a-InGaZnO4, O atom (bonded to 4 In; 3.67 Å from the defect) at an O vacancy holding one H (charge -1; as H on metal; the missing O was bonded to 2 Ga and 1 Zn; nearest metals In at 2.0 Å, In at 2.1 Å, In at 2.4 Å, Ga at 2.8 Å and Ga at 3.5 Å) | HSE06 on r2SCAN geometries (remark: such values missed their lab check; a learned potential made the glass; it may ionize in a larger cell; metals trap two of the electrons, and in HSE06 such forms are almost never as stable as charge +1) | C_Q(¹⁷O): -1.19 MHz